We ran r2SCAN meta-GGA on ordered Na2.5Li0.5BiO4 in Cmmm, #65 and found that its ρ is 5.492 g cm⁻³, its mean distance to the closest neighbouring atom is 2.136 Å, its a-axis length is 6.325 Å, its b lattice parameter is 10.11 Å, its c-axis lattice parameter is 6.316 Å and its Li–neighbour distance averaged over the 6 closest atoms is 2.444 Å.
When ordered Cu2CdSiTe1.5S2.5 in Pm, #6 is calculated with HSE06 hybrid DFT, the ρ is 4.976 g cm⁻³, the mean distance to the closest neighbouring atom is 2.321 Å, the a-axis length is 6.657 Å, the b lattice parameter is 7.994 Å, the c-axis lattice parameter is 6.761 Å and the ∠(a, c) of the conventional cell is 90.22 deg.
When RuCd6 in Fm-3m is calculated with r2SCAN meta-GGA, the ρ is 8.930 g cm⁻³, the mean distance to the closest neighbouring atom is 2.943 Å, the a-axis length is 8.324 Å and the Cd–neighbour distance averaged over the 10 closest atoms is 2.943 Å.
When C14N2H6SeS in P1, #1 is calculated with r2SCAN+D3(BJ), the ρ is 1.906 g cm⁻³, the mean distance to the closest neighbouring atom is 1.254 Å, the S–neighbour distance averaged over the 2 closest atoms is 1.744 Å and the Se–neighbour distance averaged over the 2 closest atoms is 1.889 Å.
When La8CoPd3 in R-3m, #166 is calculated with DFT (PBEsol), the ρ is 7.038 g cm⁻³, the mean distance to the closest neighbouring atom is 2.800 Å, the a-axis length is 8.637 Å, the c-axis lattice parameter is 16.32 Å, the Pd–neighbour distance averaged over the 6 closest atoms is 2.924 Å and the Co–neighbour distance averaged over the 6 closest atoms is 2.754 Å.
We ran HSE06+D3 on Sc4Te3SeCl4 in Fmm2, #42 and found that its ρ is 3.848 g cm⁻³, its mean distance to the closest neighbouring atom is 2.619 Å, its a-axis length is 7.687 Å, its b lattice parameter is 11.40 Å, its c-axis lattice parameter is 15.42 Å and its Se–neighbour distance averaged over the 4 closest atoms is 2.738 Å.
When FeCu3PtPd4 in Fmm2 is calculated with r2SCAN meta-GGA, the ρ is 11.70 g cm⁻³, the mean distance to the closest neighbouring atom is 2.569 Å, the a-axis length is 3.903 Å, the b lattice parameter is 11.56 Å, the c-axis lattice parameter is 10.92 Å and the Pt–neighbour distance averaged over the 12 closest atoms is 2.694 Å.
We ran HSE06 hybrid DFT on Ca4GeTe3S2 in P1, #1 and found that its ρ is 3.960 g cm⁻³, its mean distance to the closest neighbouring atom is 2.827 Å, its a-axis length is 6.204 Å, its b lattice parameter is 7.379 Å, its c-axis lattice parameter is 7.458 Å and its average distance from S to the nearest atom is 2.633 Å.
When Ca2HfThBr12 in Pmm2, #25 is calculated with r2SCAN+D3(BJ), the ρ is 5.303 g cm⁻³, the mean distance to the closest neighbouring atom is 2.879 Å, the a-axis length is 3.967 Å, the b lattice parameter is 9.027 Å, the c-axis lattice parameter is 12.68 Å and the Th–neighbour distance averaged over the 8 closest atoms is 2.966 Å.
We ran DFT (PBEsol) on MnFe3Te4 in P-43m, #215 (remark: not the ground state) and found that its ρ is 7.288 g cm⁻³, its mean distance to the closest neighbouring atom is 2.472 Å, its a-axis length is 5.507 Å and its Fe–neighbour distance averaged over the 4 closest atoms is 2.457 Å.
When LaY3Si4 in Amm2 is calculated with r2SCAN meta-GGA, the ρ is 4.719 g cm⁻³, the mean distance to the closest neighbouring atom is 2.746 Å, the a-axis length is 6.463 Å, the b lattice parameter is 4.423 Å, the c-axis lattice parameter is 12.75 Å and the La–neighbour distance averaged over the 6 closest atoms is 3.104 Å.
When ordered Sr1.5Ca0.5PdNiAs4 in Cm, #8 is calculated with r2SCAN meta-GGA, the ρ is 6.148 g cm⁻³, the mean distance to the closest neighbouring atom is 2.630 Å, the a-axis length is 8.855 Å, the b lattice parameter is 9.048 Å, the c-axis lattice parameter is 8.599 Å and the ∠(a, c) of the conventional cell is 104.9 deg.